First-principles data

compound  symmetry  case  theory  volume [Å3/atom]
TiMnGa2  No. 65  biaxial ε∥ = +2.25%, (001) plane  SevenNet-l3i5 (machine-learned potential)  14.7